Simulation summary

When the reaction Ru(EtCp)(dmpd) → C14H19Ru* + H* (by C-H scission, on the surface's metal atoms; Ru(EtCp)(dmpd) = (2,4-dimethylpentadienyl)(ethylcyclopentadienyl)ruthenium) on clean TiN (100) facet (1.16 nm² periodic slab model) is calculated with r²SCAN+rVV10 (remark: its electronic state is in doubt), the Bader charge on the reacting Ti atom in the transition state is 1.86 e, the Bader charge on the reacting C atom in the transition state is -0.36 e and the Bader charge on the reacting H atom in the transition state is -0.18 e.